Simulation summary

r²SCAN run on tetragonal CeYAu4In2 (P4/mmm) (remark: doubtful: it includes the strain energy of another functional's geometry) finished: enthalpy of formation = -0.7 eV per atom
r²SCAN-L run on cubic antiperovskite Ca3SnO finished: enthalpy of formation = -1.7 eV per atom
MACE-MPA-0 (machine-learned potential) run on hexagonal CoNiAg2 (P-6m2) finished: enthalpy of formation = 0.4 eV per atom
PBEsol run on Cr3Se4 (R-3) finished: enthalpy of formation = -0.5 eV per atom
PBEsol run on SrCuSb (P63/mmc) finished: enthalpy of formation = -0.7 eV per atom
r²SCAN+D3(BJ)-ATM run on Cu2HgIn2Se5 (Cm) (remark: doubtful: it includes the strain energy of another functional's geometry) finished: enthalpy of formation = -0.5 eV per atom
rev-vdW-DF2 run on tetragonal RuBi4Br2 (I4/m) finished: enthalpy of formation = -0.4 eV per atom
SCAN run on monoclinic Ga4NP2As (Cm) (remark: doubtful: it includes the strain energy of another functional's geometry) finished: enthalpy of formation = -0.3 eV per atom